First-principles data

We ran r2SCAN+rVV10 on a C dangling bond back-bonded to three Si atoms near the interface of SiO2 on the polar faces of 4H-SiC (model 4) (0.8 Å into the 4H-SiC from interface 2, the C face, (000-1), of 4H-SiC against SiO2, total charge 0, reaction: C• + H2 → C-H + H) (remark: one path at one site in one model; the products have a lower arrangement; the same calculation in HSE06 missed its lab check) and found that its relative energy of the final state (zero: separated neutral dangling bond and H2 gas molecule) is 0.47 eV.

We ran hybrid DFT (HSE06) on an N dangling bond (backed by two Si) near the interface of Si3N4 on the polar faces of GaN (1.8 Å into the amorphous Si3N4 from interface 2, the N face, (000-1), of GaN against Si3N4, total charge 0, reaction: among the atoms of N• + H2, a step that breaks N-H and N-H and forms N-H) (remark: one path at one site in one model; an end point may not be fully relaxed; the products have a lower arrangement; not checked against measurements) and found that its relative energy of the final state (zero: separated neutral dangling bond and H2 gas molecule) is -0.01 eV.

When a Si_2O≡Si• defect near the interface of the Al-doped HfO2/SiO2/Si(001) stack (0.5 Å into the Si from interface 1, the upper (001) face of Si against SiO2, total charge 0, reaction: Si• + H2 → Si-H + H) is calculated with RPBE (remark: one path at one site in one model; the end is hardly a minimum; the same calculation in HSE06 missed its lab check), the relative energy of the final state (zero: separated neutral dangling bond and H2 gas molecule) is 1.22 eV.